monoclinic Rb₅H₃Cl₂ in C2/m by DFT (r2SCAN) => conduction-band effective mass 0.70 m0
monoclinic K₂SrZn₂Se₃S in Cm by DFT-PBEsol => conduction-band effective mass 0.24 m0
tetragonal CaZnCl₄ in I4₁/a by DFT (r2SCAN) => conduction-band effective mass 0.42 m0
rhombohedral Ir₄Sb₄SeS₃ in R3 by revTPSS (remark: doubtful) => conduction-band effective mass 0.86 m0
rhombohedral FrCrSe₂ in R3̄m by optB86b-vdW+U => conduction-band effective mass 0.28 m0
LuScS2Br2 in Pmm2, sheet, 1 layer by rVV10 (remark: doubtful) => conduction-band effective mass 1.06 m0
Hf2ZrSe6 in C2/m by rev-vdW-DF2 (remark: doubtful: the gap is so narrow that the bands may be inverted) => conduction-band effective mass 0.42 m0
Cs2H4AsPO8 in C2 by vdW-DF2 => conduction-band effective mass 0.50 m0